First-principles data

mackinawite (FeS) (P4/nmm), sheet, 1 layer by rVV10 -> formation energy -0.46 eV/atom
Hf₆ZrC₇ (R3̄m) by DFT-PBEsol (remark: doubtful: it includes the strain energy of another functional's geometry) -> formation energy -1.00 eV/atom
KRb₂Bi (F4̄3m) by DFT (LDA) -> formation energy -0.43 eV/atom
Ti₂NbVSi₈ (C222) by MACE-MPA-0 (machine-learned potential) -> formation energy -0.54 eV/atom
Ba3Ti2SnO9 (Cmmm) by DFT (LDA) (remark: doubtful: it includes the strain energy of another functional's geometry) -> formation energy -3.20 eV/atom
ZnCd2WN4 (Pc) by DFT (LDA) (remark: doubtful: it includes the strain energy of another functional's geometry) -> formation energy -0.47 eV/atom
PdCuSi₂Ge₂ (R3m) by PET-OMat-S (machine-learned potential) -> formation energy -0.01 eV/atom
TaWMo2Se8, sheet by DFT-PBEsol -> formation energy -0.68 eV/atom
Ti3Co3SiGe2 (P-6) by PET-OMat-S (machine-learned potential) -> formation energy -0.66 eV/atom
Sn5Si3Ge2 (R3m) by PET-OMat-S (machine-learned potential) -> formation energy 0.17 eV/atom
HfZrSnSe₆ (P312), two-dimensional crystal, thickness 1 layer by optB88-vdW (remark: doubtful: it includes the strain energy of another functional's geometry) -> formation energy -0.91 eV/atom
spinel ZnNi₂O₄ by DFT (LDA) -> formation energy -1.34 eV/atom
TlAlBr₄ (C2/m), two-dimensional crystal, thickness 1 layer by DFT (LDA) (remark: doubtful: it includes the strain energy of another functional's geometry) -> formation energy -1.18 eV/atom
AuCuGe₂ (P3̄m1) by PET-OMAD-S (machine-learned potential) -> formation energy 0.01 eV/atom
NbV₅Sn₂ (P4̄m2) by DFT-PBE -> formation energy -0.06 eV/atom
orthorhombic MnCoSi (Pnma) by DFT-PBEsol -> formation energy -0.46 eV/atom
W₄SeS₇ (R3m), two-dimensional crystal, thickness 1 layer by PBE+D3(BJ) -> formation energy -0.81 eV/atom
SnGeS₂Se₂, two-dimensional crystal by DFT-PBE -> formation energy -0.25 eV/atom
Sn₄S₇Se (Cm), two-dimensional crystal, thickness 1 layer by SevenNet-l3i5+D3(BJ) (machine-learned potential) -> formation energy -0.44 eV/atom
Hf₃Nb₅N₈ (Amm2) by DFT-PBE -> formation energy -1.32 eV/atom
cuprite (cuprous oxide) by MACE-MPA-0 (machine-learned potential) -> formation energy -0.49 eV/atom; vs experiment: formation enthalpy = -168.6 kJ/mol (cuprite, 298 K)
MgGeTiSnO6 (R3) by MACE-MPA-0 (machine-learned potential) -> formation energy -2.24 eV/atom
CuGaAl (F-43m) by DFT (LDA) (remark: doubtful: it includes the strain energy of another functional's geometry) -> formation energy -0.17 eV/atom
In₂GaAlO₆ (Cm) by DFT-PBE (remark: doubtful: it includes the strain energy of another functional's geometry) -> formation energy -1.97 eV/atom
Sb8TeSe4S7 (Pm) by r2SCAN+rVV10 (remark: doubtful: it includes the strain energy of another functional's geometry) -> formation energy -0.31 eV/atom
V₂PAsS₆ (Cm) by PET-OMat-S (machine-learned potential) (remark: doubtful: it includes the strain energy of another functional's geometry) -> formation energy -0.48 eV/atom
Li₂AlGaO₄ (C222₁) by DFT (LDA) (remark: doubtful: it includes the strain energy of another functional's geometry) -> formation energy -2.58 eV/atom
WSSe (Cm), sheet, 1 layer by PET-OMat-S+D3(BJ) (machine-learned potential) -> formation energy -0.65 eV/atom
OsPtO₄ (Cmmm) by DFT-PBE -> formation energy -0.72 eV/atom
Hf5ScFeSb2 (Amm2) by DFT-PBEsol -> formation energy -0.48 eV/atom
Cs₃KPb₂O₆ (Pm) by DFT (LDA) (remark: doubtful: it includes the strain energy of another functional's geometry) -> formation energy -1.52 eV/atom
PdNiSi₂ (P2₁/m) by DFT (LDA) -> formation energy -0.60 eV/atom